Simulation summary

Mg2Ge2Se2STe3 (Cm) | PBEsol | volume per atom: 25.3 A^3/atom
F6 Sc1 V1 (Fm-3m, #225), neutral Sc vacancy defect (Va_Sc), 32-atom supercell | HSE06 | total spin magnetic moment of the cell: 5 μ_B | largest atomic spin magnetic moment: 1.870 μ_B